DFT results

r²SCAN+rVV10 predicts that Y substituting for Zr paired with an O vacancy at the 180° domain wall on (100) in polar orthorhombic (Pca2₁) ZrO2 (with the tetragonal pattern reversed and the polar layers in register, charge +1, defect at (0, 0, 0) and (0.25, -0.25, -0.25) of the non-polar parent's cell, 3-fold O site, one defect per 51 Å² of wall) has a minimum Y bond length at the lowest-energy domain-wall site of 2.13 Å, a q_Bader(Y) at the most stable domain-wall site of 2.24 e, a d_min(Y) in the preferred domain of 2.12 Å and a Bader partial charge of the yttrium atom in its preferred domain of 2.23 e.
r²SCAN+rVV10 gives Y in place of Hf at the 180° domain wall on (010) in polar orthorhombic (Pca21) HfO2 (with the tetragonal pattern reversed and the polar layers in register, which is locally Pbca, charge -1, defect at (0, 0, 0) of the non-polar parent's cell, one defect per 53 Å² of wall) a minimum Y bond length at the lowest-energy domain-wall site of 2.16 Å, a q_Bader(Y) at the most stable domain-wall site of 2.25 e, a d_min(Y) in the preferred domain of 2.15 Å and a Bader partial charge of the yttrium atom in its preferred domain of 2.24 e.